{"compound": "Sc4HfCu", "space_group": "#123", "method": "vdW-DF2", "V/N [Å3/atom]": 22.5}
{"compound": "PtPdSn4", "space_group": "P4/mmm", "method": "AM05", "V/N [Å3/atom]": 22.3}
{"compound": "PbSnSe2", "space_group": "#123", "system": "(001) in-plane biaxial strain of -0.8%", "method": "LDA", "V/N [Å3/atom]": 26.1}
{"compound": "Sr2NbO4", "space_group": "I4/mmm", "method": "r2SCAN+rVV10", "V/N [Å3/atom]": 14.5}
{"compound": "Tl2SBr5Cl", "space_group": "I4mm", "method": "r2SCAN", "V/N [Å3/atom]": 29.7}
{"compound": "Ti3AuRh2", "space_group": "#123", "method": "HSE06", "remark": "doubtful", "V/N [Å3/atom]": 15.6}
{"compound": "Al6BAs7", "space_group": "#160", "method": "GFN1-xTB (tight binding)", "V/N [Å3/atom]": 20.5}
{"compound": "AuPd3", "space_group": "#25", "method": "PET-MAD-S 1.6 (machine-learned potential)", "V/N [Å3/atom]": 15.7}
{"compound": "Ga2Al4P3Bi3", "space_group": "P-4m2", "method": "SOGGA", "V/N [Å3/atom]": 25.2}
{"compound": "ScBi3Se4Cl4", "space_group": "Cm", "method": "r2SCAN+D3(BJ)", "V/N [Å3/atom]": 28.8}
{"compound": "ScZn3", "space_group": "#194", "method": "r2SCAN", "V/N [Å3/atom]": 16.1}
{"compound": "In5Al3P8", "space_group": "#8", "method": "GFN1-xTB (tight binding)", "V/N [Å3/atom]": 24.3}